Computed values

Q: What does DFT-PBE give for a cobalt substitutional on manganese in L10 MnIr [P4/mmm, tetragonal] (1 in 16)?
A: The DOS within ~0.4 eV of EF is 1.084 states/eV per atom, the total spin moment ms of the cell is 0.004 μ_B and the maximum local spin moment is 2.481 μ_B.

Q: What does PBE+D3(BJ) give for an atomically thin sheet of ordered Bi2S1.5Se1.5 [C2/m, monoclinic] (2 layers)?
A: The mean NN distance is 2.806 Å, the vertical distance between the top and bottom atoms is 16.57 Å and the average interlayer spacing is 9.462 Å.

Task: estimate the revTPSS result for the (110) MgCO3 surface [Pnma, orthorhombic] (7.0 Å film).
Answer: ionization potential (IP) 6.5 eV

Q: What does SevenNet-0 (machine-learned potential) give for cubic In2ZnS4?
A: The ΔHf is -0.6 eV per atom.

Q: What does DFT-r2SCAN give for a neutral tellurium antisite on the zinc site in ordered Hg0.75Zn0.25Se0.5Te0.5 [P1, triclinic] (32-atom cell, from the pure elements)?
A: The E_f is 2.3 eV.

Q: What does DFT-PBE give for a neutral phosphorus antisite on the manganese site in MnK2PI [Ima2, orthorhombic] (30-atom cell) (remark: not the ground state)?
A: The average nearest-neighbor outward relaxation at the defect site is -0.181 Å and the largest displacement magnitude among host-lattice atoms is 0.618 Å.

Task: estimate the DFT-PBEsol result for the (010) ordered Zr0.5Ti0.5Si2 surface [Amm2, orthorhombic] (5.4 Å film).
Answer: mean NN distance 2.511 Å, height difference between the highest and lowest nuclei in the film 3.888 Å and shortest interatomic contact 2.387 Å

Q: What does SevenNet-l3i5 (machine-learned potential) give for NaLiTaNbO6 [R3]?
A: The K0 is 97 GPa.

Q: What does DFT-PBE give for Ta2CS [R-3m]?
A: The DOS within ~0.2 eV of EF is 0.323 states/eV per atom and the mean Fermi velocity ⟨vF⟩ is 5.745 10⁵ m/s.

Q: What does DFT-PBE give for the (11-20) GaLiAsI surface [R3m, rhombohedral] (8.3 Å film)?
A: The surface energy σ is 0.3 J/m2.

Q: What does DFT-r2SCAN give for the (001) TiBa2O4 surface [I4/mmm, tetragonal] (20.2 Å film) (remark: doubtful: it includes the strain energy of another functional's geometry)?
A: The surface energy σ is 0.4 J/m2.

Q: What does DFT-PBE give for the (100) surface of Na2LiCo3O6 [C2/m] (18.9 Å film)?
A: The surface energy σ is 0.7 J/m2.

Q: What does DFT-r2SCAN give for the (001) anti-PbCl2-type Cs2Se surface (16.0 Å film)?
A: The surface energy σ is 0.2 J/m2.

Q: What does DFT-PBEsol give for the (11-20) BiNbLi2O6 surface [R-3, rhombohedral] (5.2 Å film)?
A: The electron affinity (EA) is 5.6 eV.

Task: estimate the DFT-PBE result for Ti2CN [P4/mmm] (remark: doubtful: it includes the strain energy of another functional's geometry).
Answer: ΔHf -1.3 eV per atom

Task: estimate the r2SCAN+D3(BJ) result for an atomically thin sheet of ordered InTe0.5Se0.5 [R3m, rhombohedral] (1 layer) (remark: doubtful).
Answer: ionization potential (IP) 5.6 eV

Q: What does PBE+D3(BJ) give for NiPS3 [C2/m] (remark: not the ground state)?
A: The average interlayer spacing is 6.163 Å.

Q: What does DFT-r2SCAN give for BaSrTi2O6 [I4mm]?
A: The calculated E_gap is 2.2 eV.
In experiments on Ba0.5Sr0.5TiO3 (alloy, Pm-3m), the optical gap is 3.05 eV (film, spin-coated at 5500 rpm on Si, annealed at 850 C, Tauc plot from reflectance).

Task: estimate the DFT (LDA) result for the (110) RhMnP4 surface [P2/m, monoclinic] (9.7 Å film).
Answer: mean NN distance 2.206 Å, height difference between the highest and lowest nuclei in the film 7.968 Å and shortest interatomic contact 2.148 Å

Q: What does HSE06@PBE give for the (100) surface of tetragonal ZrOS [P4/nmm] (5.4 Å film)?
A: The calculated E_gap is 2.7 eV.

Q: What does DFT-PBEsol give for the (001) surface of GeSiO4 [P-421m] (5.6 Å film)?
A: The surface energy σ is 1.3 J/m2.

Task: estimate the DFT-r2SCAN result for the (11-20) Al2Th surface [P6/mmm, hexagonal] (11.0 Å film).
Answer: electron work function 4.1 eV

Task: estimate the PET-MAD-S 1.6 (machine-learned potential) result for BiSbSeTe2 [Cm, monoclinic].
Answer: ΔHf -0.3 eV per atom

Q: What does PET-OMat-S (machine-learned potential) give for a phosphorus substitutional on sulfur in Pt3S2Se4 [C2/m, monoclinic] (1 in 6) (remark: doubtful: it includes the strain energy of another functional's geometry)?
A: The substitution energy E_sub is 0.2 eV.